First-principles data

* CdTe (cadmium telluride), Pb replacing Cd, charge 0, atom: Cd with 4 Te at 2.83 to 2.84 Å, 4.7 Å from the defect: HSE06 ΔSCF on r2SCAN geometries (remark: such values missed their lab check, which had only other elements) core-level Cd 3d binding-energy shift (relative to the perfect crystal) 0.00 eV